First-principles data

Q: What does DFT-PBEsol give for NbMn3Ga2C2 (P3m1, No. 156) (treated as non-magnetic)?
A: The electronic DOS in a window of about ±0.4 eV centered on the Fermi energy is 1.028 states/eV per atom and the total energy relative to the ferromagnetically initialized calculation is 118.7 meV per Mn atom.

Task: estimate the DFT-PBEsol result for Ni5Ag3In4 (P3m1, No. 156) (+1.5% [11-20] uniaxial strain).
Answer: electronic DOS in a window of about ±0.4 eV centered on the Fermi energy 0.605 states/eV per atom and axial stress under uniaxial loading (tensile positive) 0.211 GPa

Q: What does DFT-PBEsol give for Sr2PtAuZn12 (I4/mmm, No. 139)?
A: The electronic DOS in a window of about ±0.4 eV centered on the Fermi energy is 0.443 states/eV per atom.

Task: estimate the DFT-PBEsol result for HfPt6Ag (Cmmm) (Cmmm order).
Answer: electronic DOS in a window of about ±0.4 eV centered on the Fermi energy 0.804 states/eV per atom and energy relative to the ordered P4/mmm structure 30.68 meV/atom

Q: What does r2SCAN+rVV10 give for ZrCr2Se8 (P-3m1)?
A: The electronic DOS in a window of about ±0.4 eV centered on the Fermi energy is 0.574 states/eV per atom.

Task: estimate the DFT-PBEsol result for PuPb (Cmmm, No. 65).
Answer: electronic DOS in a window of about ±0.4 eV centered on the Fermi energy 2.785 states/eV per atom, spin polarization ratio near the Fermi energy 85.78 %, arithmetic mean of the Voigt and Reuss shear moduli 26.87 GPa, aggregate Young's modulus Y (VRH) 70.68 GPa, maximum zone-centre phonon frequency ω_max of the modelled cell 117.5 cm⁻¹ and maximum site-projected spin moment 5.401 μB

Q: What does vdW-DF-cx give for C12H8Br2AuN4 (P-1, No. 2) (remark: doubtful: a missing or small moment may come from starting with too little spin, or none)?
A: The electronic DOS in a window of about ±0.4 eV centered on the Fermi energy is 0.105 states/eV per atom.

Task: estimate the WC result for Ni2Cu4Al9 (P-3m1).
Answer: electronic DOS in a window of about ±0.4 eV centered on the Fermi energy 0.238 states/eV per atom

Task: estimate the WC result for PuIn3 (P4/mmm) (remark: not the ground state).
Answer: electronic DOS in a window of about ±0.4 eV centered on the Fermi energy 2.014 states/eV per atom and maximum site-projected spin moment 5.094 μB

Q: What does mTASK give for ScNi3Ga2 (P63/mmc, No. 194) (-3% [0001] uniaxial strain)?
A: The electronic DOS in a window of about ±0.4 eV centered on the Fermi energy is 0.418 states/eV per atom.

Q: What does DFT (LDA) give for Hf2VTiO8 (C222, No. 21)?
A: The electronic DOS in a window of about ±0.4 eV centered on the Fermi energy is 0.292 states/eV per atom, the spin polarization ratio near the Fermi energy is 87.13 % and the maximum site-projected spin moment is 0.874 μB.

Q: What does DFT-r2SCAN give for V3Se (I-42m, No. 121) (constrained to the V3S lattice)?
A: The electronic DOS in a window of about ±0.4 eV centered on the Fermi energy is 0.777 states/eV per atom.

Task: estimate the HSE06+D3(BJ) result for HfV2SnS8 (P2/m, No. 10) (treated as non-magnetic).
Answer: electronic DOS in a window of about ±0.4 eV centered on the Fermi energy 0.369 states/eV per atom and ΔE with respect to the FM-initialized state 683.6 meV per V atom

Task: estimate the r2SCAN+rVV10 result for V6MnCo (Cmmm) (P4/mmm order).
Answer: electronic DOS in a window of about ±0.4 eV centered on the Fermi energy 0.828 states/eV per atom

Q: What does r2SCAN+D3(BJ) give for WMo2SnSe8 (P3m1, No. 156)?
A: The electronic DOS in a window of about ±0.4 eV centered on the Fermi energy is 0.146 states/eV per atom, the arithmetic mean of the Voigt and Reuss shear moduli is 25.42 GPa, the aggregate Young's modulus Y (VRH) is 63.97 GPa, the c11 is 141.2 GPa, the c12 is 30.46 GPa and the c13 is 17.24 GPa.

Task: estimate the DFT-PBEsol result for Li2MgNi3H9 (P-3m1, No. 164).
Answer: electronic DOS in a window of about ±0.4 eV centered on the Fermi energy 0.134 states/eV per atom

Q: What does TM give for ordered HfSe1.8Te0.2 (P3m1, No. 156) ((0001) plane strained biaxially by -1%)?
A: The electronic DOS in a window of about ±0.4 eV centered on the Fermi energy is 0.156 states/eV per atom.

Task: estimate the DFT-PBEsol result for Cd3Y4Fe2 (P2/m, No. 10) (alternating spin-up and spin-down (010) planes).
Answer: electronic DOS in a window of about ±0.4 eV centered on the Fermi energy 0.954 states/eV per atom and maximum site-projected spin moment 1.064 μB

Task: estimate the DFT-r2SCAN result for KUCuS3 (Cmcm, No. 63).
Answer: electronic DOS in a window of about ±0.4 eV centered on the Fermi energy 0.314 states/eV per atom, spin polarization ratio near the Fermi energy 99.97 % and maximum site-projected spin moment 2.071 μB

Q: What does DFT-PBEsol give for U4B3C5 (Pmm2, No. 25) (+3.6% [100] uniaxial strain)?
A: The electronic DOS in a window of about ±0.4 eV centered on the Fermi energy is 1.183 states/eV per atom, the strain energy Es is 10.56 meV/atom and the axial stress under uniaxial loading (tensile positive) is 7.622 GPa.

Task: estimate the DFT-PBEsol result for NpSi2 (C2/c) (+1.2% uniaxial strain along [010]).
Answer: electronic DOS in a window of about ±0.4 eV centered on the Fermi energy 1.843 states/eV per atom, maximum site-projected spin moment 3.328 μB, strain energy Es 1.927 meV/atom and axial stress under uniaxial loading (tensile positive) 2.593 GPa

Q: What does HSE12 give for Cd2Ga2Sn3 (P1, No. 1)?
A: The electronic DOS in a window of about ±0.4 eV centered on the Fermi energy is 0.358 states/eV per atom.

Q: What does AM05 give for Cr2GaN (R3m) (no spin)?
A: The electronic DOS in a window of about ±0.4 eV centered on the Fermi energy is 1.053 states/eV per atom.

Q: What does rSCAN give for IrSb3Se3S5 (Cm, No. 8)?
A: The electronic DOS in a window of about ±0.4 eV centered on the Fermi energy is 0.393 states/eV per atom.